Simulation summary

Calculations on a scandium-for-silicon substitution in 4H-SiC (P6_3mc) (4H, Si(k) site, q = -1, defect concentration 1×10²⁰ cm⁻³, free-carrier scattering neglected) with r2SCAN + T-matrix and Boltzmann transport (remark: this method missed its lab check on dopants that give free carriers) yield a mean rate of pure mass-difference scattering of phonons by defects at 2 THz of 0.027 ns⁻¹, a mean rate of pure mass-difference scattering of phonons by defects at 3 THz of 0.15 ns⁻¹, a mean rate of pure mass-difference scattering of phonons by defects at 4 THz of 0.56 ns⁻¹, a mean rate of pure mass-difference scattering of phonons by defects at 6 THz of 4.9 ns⁻¹, a mean rate of pure mass-difference scattering of phonons by defects at 8 THz of 40 ns⁻¹ and a mean rate of pure mass-difference scattering of phonons by defects at 12 THz of 29 ns⁻¹.
With r2SCAN + T-matrix and Boltzmann transport, we obtain for C on Ga's site in β-Ga2O3 (C2/m) (tetrahedral Ga site, charge +1, C relaxed off the site, no free-carrier scattering, 1e20 defects/cm³) (remark: this method missed its lab check on dopants that give free carriers) a mean rate of pure mass-difference scattering of phonons by defects at 1.5 THz of 0.25 ns⁻¹, a mean rate of pure mass-difference scattering of phonons by defects at 2 THz of 0.87 ns⁻¹, a mean rate of pure mass-difference scattering of phonons by defects at 3 THz of 3.8 ns⁻¹, a mean rate of pure mass-difference scattering of phonons by defects at 4 THz of 16 ns⁻¹ and a mean rate of pure mass-difference scattering of phonons by defects at 6 THz of 44 ns⁻¹.